Simulation summary

rock salt Zn0.67Mg0.33O with Hf on 4.17% of the cation sites and compensating vacancies on 4.17% of the cation sites, stress-free, one quasi-random Zn28Mg16Hf2O48 cell / r2SCAN (remark: not checked against measurements) / lattice constant a 4.264 Å
layered hexagonal ZnO doped with 25 cat% Be, held flat, lattice-matched in plane to wurtzite (0001), biaxially strained by 0%, one SQS supercell (Zn36Be12O48) / r2SCAN+rVV10 (remark: not checked against measurements) / lattice constant a 3.089 Å / lattice constant c 4.990 Å
rock salt Al0.67Sc0.33N with Zn on 2.08% of the cation sites and O on 2.08% of the anion sites, stress-free, one quasi-random Al31Sc16ZnN47O cell / LDA (remark: not checked against measurements) / lattice constant a 4.181 Å
rock salt Al0.75Sc0.25N with Mg on 8.33% of the cation sites and Ti on 8.33% of the cation sites, stress-free, one quasi-random Al28Sc12Ti4Mg4N48 cell / PBEsol (remark: not checked against measurements) / lattice constant a 4.206 Å
(Sr, Hf)-codoped AlN in the rocksalt structure (4.17% and 4.17% of cation sites, respectively), zero external stress, random alloy modelled by one Al44Sr2Hf2N48 SQS / LDA (remark: not checked against measurements) / lattice constant a 4.102 Å
halite-structured Al0.75Sc0.25N with a cation-site Hf occupancy of 4.17% and an anion-site C occupancy of 4.17%, zero external stress, random alloy modelled by one Al34Sc12Hf2C2N46 SQS / r2SCAN+rVV10 (remark: not checked against measurements) / lattice constant a 4.207 Å
GaN, layered hexagonal, buckling suppressed by constraint, cation-site dopants Ca (8.33%) and Hf (8.33%), lattice-matched in plane to wurtzite (0001), biaxially strained by 0%, one SQS supercell (Ga40Ca4Hf4N48) / r2SCAN (remark: not checked against measurements) / lattice constant a 3.270 Å / lattice constant c 5.055 Å
Mg/Ta co-substituted Pca2₁ ZrO2 (Mg on 6.25% of cation sites, Ta on 12.5% of cation sites), zero external stress, random alloy modelled by one Zr26Ta4Mg2O64 SQS / r2SCAN+rVV10 (remark: not checked against measurements) / lattice constant a 5.252 Å / lattice constant b 5.027 Å / lattice constant c 5.059 Å